Computed values

r2SCAN+rVV10 gives a Cl atom (in Cl3Mo; bonded to Mo) of reacted MoCl5 (split into Cl3Mo (on Si and Ti) and 2 × Cl (on Ti)) on clean (001) face of TiSi₂ in the C54 structure (θ = 0.64 nm⁻²) (remark: the thin slab distorts; the surface is metastable, as it has a lower form; may be in another magnetic state; other products may be lower) a bond length Cl-Mo of 2.35 Å and a height above the adsorbate-free surface's top heavy atom of 3.8 Å.